Computed values

The reaction Ta(NMe2)5 → Ta(NMe2)4* + NMe2* (Ta(NMe2)5 = pentakis(dimethylamido)tantalum) on Mo(110) (clean surface) (1.12 nm² of surface per supercell) was studied in r²SCAN+rVV10 (remark: the saddle covers only part of the step), where its dTS(Ta–N) of the bond cleaved in the reaction equals 2.13 Å and its TS imaginary frequency (lower bound) equals 66 cm-1.
The reaction Ta(NMe2)5 → Ta(NMe2)4* + NMe2* (Ta(NMe2)5 = pentakis(dimethylamido)tantalum) on clean TiN(100) (1.16 nm² of surface per supercell) was studied in r²SCAN+rVV10 (remark: crowded by its periodic images), where its dTS(Ta–N) of the bond cleaved in the reaction equals 3.95 Å, its TS imaginary frequency (lower bound) equals 151 cm-1 and its zero-point vibrational energy (ZPVE) correction to the transition-state energy vs separated reactants equals 0.04 eV.